compound  system  method  remark  result
Si vacancy (V_Si) near the interface of a coherent Si0.5Ge0.5 film on Si(001)  2.1 Å from interface 1 on the Si0.5Ge0.5 side, at a site with 1 Ge and 3 Si nearest neighbours  r2SCAN  one site in one model; one charge is only metastable; the same calculation in HSE06 missed its lab check  trap energy E_T − E_V for the -1/-2 transition, with respect to the Si0.5Ge0.5 valence band 0.45 eV
regular near-interface Si–Si bond in SiO2/Si0.5Ge0.5(001) (Si0.5Ge0.5 pseudomorphic to Si)  1.5 Å into the Si0.5Ge0.5 from interface 1, at a site bonded to 1 Ge + 1 O + 2 Si  TASK  one site in one model; one charge is only metastable; the same calculation in HSE06 missed its lab check  trap energy E_T − E_V for the +2/0 transition, with respect to the Si0.5Ge0.5 valence band -1.49 eV